Computed values

Compound & Space group & System & Functional & Remark & Result \\
\hline
α-cristobalite SiO2(101) surface with a single-silanol density of 4.9 nm⁻² & - & reaction O-Sc(C5H5)2* + O3 → O-Sc(C5H5)(C5H5O3)* (oxidant's insertion; following O-H* + ScCp3 → O-Sc(C5H5)2* + CpH; the grafted Sc is bonded to one O and one OH of the surface), cell cross-section 1.63 nm² parallel to the surface & r²SCAN+rVV10 & not checked against measurements; one determinant describes ozone poorly & activation barrier (from the adsorbed state) 0.21 eV; transition-state energy (relative to the separated reactants) -0.44 eV; reverse barrier 0.80 eV \\
β-Si3N4 & - & complex formed by a Si antisite on the N site and a substitutional Mg impurity at the Si site, N site in a shell of 3 Si, mean radius 1.73 Å, charge states 0 and -1 with net moments of 1 μB and 0 μB respectively, the -1 state being metastable & r2SCAN & such values missed their lab check & emission width at 0 K (electron capture at charge 0) 0.52 eV; emission width at 0 K (hole capture at charge -1) 0.54 eV \\
the intermediate in the aqueous cleavage of the Sn-O bond of Sn(OH)3-OSn(OH)3 (a cluster model of SnO2) by H3PO4 & - & 6 further explicit waters, etchant at 1 mol/L, a path on which the metal first binds the new group; at this point: with the bond whole and a new group other than water on the metal & ωB97M-V/SMD//B3LYP-D4 & - & Sn-O Wiberg bond order (bond to the leaving group) 0.42; intrinsic atomic orbital charge on the central Sn 1.96 e; intrinsic atomic orbital charge on the leaving O -0.86 e \\
β-Ga2O3 (C2/m) with As on 1.67% of the Ga sites (6.3×10²⁰ cm⁻³) & - & periodic array of neutral dopants, site beside 6 O, at the undoped r2SCAN lattice, site symmetry m, no spin-orbit coupling & LAK on r²SCAN geometries & not checked against measurements & computed band gap of the undoped host 3.245 eV \\
clean TiC(100) surface with an adsorbed Bi_3 cluster & - & lowest-lying isomer found, unreacted with the support & RPBE & the same calculation in r2SCAN+rVV10 missed its lab check & binding energy per atom against isolated adatoms (positive if bound) 0.51 eV; energy to detach one atom as an isolated adatom 0.49 eV; binding energy per atom against free atoms (positive if bound) 2.17 eV \\
a-In-Ga-O (cation ratio In:Ga = 1:5) & - & O atom (bonded to 3 Ga; 3.65 Å from the defect) at an O vacancy holding one H (charge -1; as H on metal; the missing O was bonded to 3 Ga; nearest metals Ga at 1.7 Å, Ga at 1.8 Å, Ga at 2.2 Å, In at 3.2 Å and Ga at 3.4 Å) & r2SCAN & not checked against measurements; a learned potential made the glass; metals trap two of the electrons, and in HSE06 such forms are almost never as stable as charge +1; without the cell's charged background, about 0.2 eV higher per unit of positive charge; with the core hole its sign may differ & initial-state O 1s binding-energy shift (relative to its element's mean in the defect-free film) -0.46 eV; initial-state O 1s binding-energy shift (relative to the same atom without the defect) 0.04 eV \\
the gas-phase ligand exchange Ta(CH3O)5 + Zn(C2H5)2 → Ta(C2H5)(CH3O)4 + Zn(C2H5)(CH3O) & - & - & ωB97X-D3(BJ) & - & reaction entropy at 298 K and 1 bar 14.0 J/(mol K); zero-point contribution to the reaction enthalpy -1.0 kJ/mol \\
substitutional CH on the S site in freestanding single-layer 1T-PtS2 & - & - & dielectric-dependent range-separated hybrid r²SCAN & - & most stable charge with Fermi level in mid gap -1 e; highest stable charge 1 e; lowest stable charge -1 e \\
Hf0.5Zr0.5O2/SiO2 gate stack on Si(001) & - & O atom (bonded to 1 H at 0.97 Å, 1 Si at 1.69 Å and 1 Zr at 2.21 Å; bonded to the added H; 0.6 Å into the amorphous SiO2 from the SiO2/Hf0.5Zr0.5O2 interface nearest the channel's lower face) at interstitial H (charge +1; 1.2 Å into the amorphous SiO2 from the SiO2/Hf0.5Zr0.5O2 interface nearest the channel's lower face) in a stack & PBEsol ΔSCF on HSE06 geometries & atoms' shifts narrowly missed their lab check; one small model of the interface; a final state kept from drawing electrons into an empty level & core-level O 1s binding-energy shift (relative to the mean line inside the amorphous SiO2 on the channel's upper face without the defect) 1.67 eV; initial-state part of the O 1s shift (relative to the mean line inside the amorphous SiO2 on the channel's upper face without the defect) 1.65 eV; final-state (screening) part of the O 1s shift (relative to the mean line inside the amorphous SiO2 on the channel's upper face without the defect) 0.02 eV \\
ZnSe (F-43m) with Br on 3.12% of the Se sites (6.9×10²⁰ cm⁻³) & - & periodic array of neutral dopants, at the undoped r2SCAN lattice, no spin-orbit coupling & r2SCAN & not checked against measurements & band velocity relative to the undoped band's (corrected for the array's band folding, at the Fermi surface) 0.99; spectral weight kept by the unfolded band (at the Fermi surface) 97 %; share of the band on Br (at the Fermi surface) 1.9 %; share of the band on the replaced atom before doping (at the Fermi surface) 1.7 % \\
HCl-modified a-HfO2 (2.5 HCl per nm² added to the bare surface) & - & recoil ejection of Hf from the surface, surface-normal outward recoil, Hf with 5 Hf-O / 2 Hf-Cl bonds to the surface, 1.56 Å below the topmost atom, lateral cell 1.19 nm², 0 K & r²SCAN+rVV10 on r²SCAN geometries & not checked against measurements; a learned potential made the glass & frozen-atom removal energy (to take neutral Hf far away with every atom frozen) 23.82 eV \\
T-phase (P42/nmc) Hf0.5Zr0.5O2 (001) film with 6 layers of metal ions and vacuum on both sides & - & Miller indices referred to a 3.6 × 3.6 × 5.2 Å cell, alternating Hf and Zr planes, clean surface & one-shot HSE06 on r²SCAN+rVV10 orbitals and geometries & not checked against measurements; it may have no barrier to the lower form; only metastable & surface energy (mean of both faces) 1.30 J/m2; energy relative to the bulk monoclinic (P21/c) phase 471.6 meV per cation \\
ZrO2:(Si,Ti) in the polar Pca2₁ phase, on 3.12% and 3.12% of cation sites respectively & - & unstressed, one Zr30SiTiO64 special quasi-random structure, single-domain, long axis labelled 1, positive 3 along the polarization relative to the fluorite parent phase & r2SCAN & not checked against measurements; the polar phase is strongly distorted & elastic constant C44 67 GPa; elastic constant C55 38 GPa; elastic constant C66 65 GPa \\
bare α-Al2O3(0001) & - & gain peak (mostly the C-H stretch of CH3 bonded to N; the lower in wavenumber of 2 such) in the infrared difference spectrum (after less before, reacting groups only, field normal to the surface, 20 cm-1 line width) of the step SiMe2(NMe2)2 → SiMe2(NMe2)* + NMe2*, 1.4 nm² cell & r²SCAN+rVV10 & such values missed their lab check in r2SCAN+rVV10; other bonds also changed, which the equation doesn't show; the product may have lower forms & harmonic wavenumber 2899 cm-1 \\
a-Ga-Zn-O (cation ratio Ga:Zn = 2:1) & - & O atom (neighbours Ga at 1.86 Å (which has 4 O), Ga at 1.86 Å (4 O), Ga at 2.04 Å (5 O)), melt-quench model no. 7, without defects, 1 eV smearing, energy calibration from the experimental ZnO peak position & LAK with a full core hole on r²SCAN geometries & such values missed their lab check; a learned potential made the glass & onset of the O K-edge absorption (where the cross-section reaches 0.25 Mb) 532.53 eV; centroid of the O K-edge absorption (over 528 to 548 eV) 538.60 eV; peak energy of the O K-edge absorption (the only peak) 534.9 eV \\
amorphous In-Zn oxide (In:Zn = 1:3) & - & O atom (bonded to 1 In and 3 Zn; 3.39 Å from the defect) at an O vacancy (charge 0; the missing O was bonded to 1 In and 3 Zn; nearest metals Zn at 1.6 Å, Zn at 1.8 Å, Zn at 1.8 Å, In at 2.6 Å and Zn at 3.1 Å) & r2SCAN & such values missed their lab check; a learned potential made the glass & quadrupole coupling C_Q of ¹⁷O -3.64 MHz; field-gradient asymmetry η 0.24 \\
amorphous InGaZnO_x (In/Ga/Zn molar ratio 2/1/3) & - & In atom (bonded to 6 O; 3.59 Å from the defect) at interstitial H (charge -1; as a hydroxyl; nearest metals Zn at 2.3 Å, Zn at 2.4 Å, Ga at 2.7 Å, Zn at 2.9 Å and Ga at 3.0 Å) & LAK on r²SCAN geometries & such values missed their lab check, which had only other elements; a learned potential made the glass; it may ionize in a larger cell; metals trap two of the electrons, and in HSE06 such forms are almost never as stable as charge +1 & quadrupole coupling C_Q of ¹¹⁵In 151 MHz \\
a-In-Zn-O (cation ratio In:Zn = 5:1) & - & O atom (neighbours In at 2.08 Å (which has 4 O), In at 2.22 Å (6 O), In at 2.35 Å (6 O), In at 2.35 Å (6 O); 3.2 Å from the defect) at an O vacancy holding one H (charge 0; as H on metal; the missing O was bonded to 3 In; nearest metals In at 2.1 Å, In at 2.1 Å, In at 2.2 Å, In at 3.1 Å and Zn at 3.5 Å) & r2SCAN & a learned potential made the glass; the structure isn't a minimum in HSE06; it may ionize in a larger cell; this form is never the stable one in HSE06 & net s spin on the atom (in its PAW sphere) 0.005 electrons; net p spin on the atom (in its PAW sphere) 0.061 electrons \\
beta-Ga2O3 & C2/m & Li on Ga's site, charge +1, at a 4-fold site of Ga, Cs symmetry & r2SCAN & the ground state's spin is unsure & mean distance from Li to 3 O neighbours (for the defect's Li) 1.877 Å; net spin moment 3 μB \\
PtAl2 & Fm-3m & interstitial B, most stable site, B takes a site of Pt and pushes that atom out, B next to 8 Al, host Pt displaced off the lattice sites & r2SCAN & rough, from a coarse k-mesh & relaxation volume -5.4 Å³ \\
bare Ru(10-10) following hydrogen adsorption, 1.1 × 10¹⁴ cm⁻² H added & - & simulation cell with a 0.92 nm² cross-section parallel to the surface & r²SCAN+rVV10 & r2SCAN+rVV10's magnetism here may be an artefact & number of broken back bonds in the cell 0 \\
SiO2/4H-SiC(11-20) & - & C atom (bonded to 4 Si at 1.88 Å; 3.1 Å from the defect's centre; 3.7 Å into the 4H-SiC from the interface) at a C vacancy (charge 0; 6.9 Å into the 4H-SiC from the interface) in a stack & HSE06 ΔSCF & atoms' shifts narrowly missed their lab check; one small model of the interface & core-level C 1s binding-energy shift (relative to the mean line inside the 4H-SiC without the defect) -0.03 eV \\
dissociation of adsorbed SiHF into SiF* and H* on Si-terminated Mo5Si3(110) & - & - & harmonic transition-state theory on RPBE//rev-vdW-DF2 & the barrier may be too low, as DFT didn't follow the whole path & log10 of the forward rate constant in s⁻¹ (200 °C) 7.7; log10 of the forward rate constant in s⁻¹ (300 °C) 8.5; log10 of the forward rate constant in s⁻¹ (400 °C) 9.1; log10 of the backward rate constant in s⁻¹ (300 °C, per site at unit coverages) 7.0 \\
bilayer of BiTeCl (Te-Bi-Cl from the bottom) midway between AbC AcB and AbC BaC stacking & - & stacking written from the bottom layer up, anion sites capitalized & r²SCAN+rVV10 & not checked against measurements & energy relative to AbC AcB stacking 16.37 meV per unit cell; interlayer spacing between the facing atomic planes 3.222 Å; electrostatic potential step (vacuum above minus below) -1919.5 mV \\
amorphous InGaZnO_x (In/Ga/Zn molar ratio 1/2/1) & - & O atom (bonded to 3 In and 1 Zn; 3.56 Å from the defect) at interstitial H (charge -1; as a hydroxyl; nearest metals In at 2.5 Å, Zn at 2.6 Å, In at 2.7 Å, In at 2.7 Å and Zn at 2.8 Å) & r2SCAN & not checked against measurements; a learned potential made the glass; it may ionize in a larger cell; metals trap two of the electrons, and in HSE06 such forms are almost never as stable as charge +1; includes a lasting rearrangement of the glass; without the cell's charged background, about 0.2 eV higher per unit of positive charge; with the core hole its sign may differ & initial-state O 1s binding-energy shift (relative to its element's mean in the defect-free film) -0.06 eV; initial-state O 1s binding-energy shift (relative to the same atom without the defect) 0.07 eV \\
aqueous-phase oxidation of Ga(OH)2(H2O)-PH2 (a model cluster for GaP) with H2O2 at the Ga-P bond & - & multistep oxidation in 1 M etchant with 3 extra explicit solvent waters & PBE0-D3(BJ)/SMD//B3LYP-D4 & this method missed its lab check; the change with temperature is unreliable; the metal has fewer neighbors than in many solids, so may react far more easily than its film; the metal may hold too few waters; ωB97M-V's barriers on metals are below measured ones & log10 of the Eyring rate per bond in s⁻¹ (80 °C, 1 mol/L of etchant) -1.4 \\
a-Ga-Zn-O (cation ratio Ga:Zn = 5:1) & - & Ga atom (bonded to 4 O; to 5 O without the defect; 2.57 Å from the defect) at interstitial H (charge -1; as H on metal; nearest metals Ga at 1.6 Å, Ga at 2.6 Å, Ga at 2.7 Å, Ga at 2.8 Å and Zn at 2.9 Å) & HSE06 on r²SCAN geometries & such values missed their lab check; a learned potential made the glass; usually not the lowest form at this charge & quadrupole coupling C_Q of ⁷¹Ga 16.7 MHz \\
Ir(111)-(2×2) with 0.25 ML of O in fcc sites & - & Ti atom (bonded to 4 Br, and to O and Ir of the surface) of intact adsorbed TiBr4, at a coverage of 0.98/nm² & r²SCAN ΔSCF on r²SCAN+rVV10 geometries & its lab check passed, but had no case like this; its calibration, in a metal, may not carry over; at best metastable, as a reacted form is lower; a bond of the surface opens; less sure for a transition metal in a compound & core-level Ti 2p3/2 binding energy (from the Fermi level, calibrated to one measured line) 455.42 eV \\
surface reaction SiH2OC(CH3)(CHC(CH3)(O))_ads → acac_ads + SiH2_ads on Pt(111) & - & acac: acetylacetonate & rev-vdW-DF2 & this method missed its lab check & activation barrier from the adsorbed reactant 0.76 eV \\
aqueous conversion of [Bi(CH3N5)(OH)2(H2O)3]⁺ (distorted octahedral, singlet, ligand bound by 1 ring N, protonated at ring N) to [Bi(CH3N5)(OH)2(H2O)]⁺ (seesaw, singlet, ligand bound by 1 ring N, protonated at ring N) & - & balanced by liquid water; ligand, in any protonation state: 5-aminotetrazolate & ωB97M-V/SMD//B3LYP-D4 with no outer waters & not checked against measurements & standard Gibbs energy change at 25 °C -17.9 kJ/mol \\
one He atom on free-standing graphene with a trivacancy & - & - & transition-state theory on HSE06-D3(BJ) on r²SCAN+rVV10 geometries & not checked against measurements; assumes that the spin changes freely; rough, by a factor of ten or more; no tunnelling & log10 of the rate of crossing the barrier through the sheet in s⁻¹ (per opening, from the gas at 1 bar, 25 °C) -16.8; log10 of the rate of crossing the barrier through the sheet in s⁻¹ (per opening, from the gas at 1 bar, 400 °C) -3.7 \\
Be/Zr co-substituted wurtzite AlN with cation-site fractions of 8.33% Be and 8.33% Zr & - & no applied stress, one quasirandom Al40Be4Zr4N48 supercell, single-domain homogeneous reversal by way of the h-BN-type structure & r²SCAN+rVV10 & not checked against measurements & switching barrier 179.8 meV per formula unit; energy of the reversed state relative to the start, with the dopants left in place -5.1 meV per formula unit; spontaneous polarization (half the charge switched along c) 126.4 μC/cm² \\